First-principles data

HSE06 hybrid DFT run on Cd3Zn4Te7 in R3m, Cu substituting for Cd (site 2 of 3), 1 in 9 finished: computed energy separation between the highest filled and lowest empty states = 0.000 eV
HSE06 hybrid DFT run on Mg15Sb in P-6m2, neutral Mg vacancy (site 2 of 5), 48-atom supercell finished: density of electronic states g(E) within roughly 0.4 eV on either side of the Fermi level = 0.348 states/eV per atom